Within DFT (r2SCAN), Cu1 Rh1 Zr1 in Cmcm is found to have an atomic volume of 16 A^3/atom.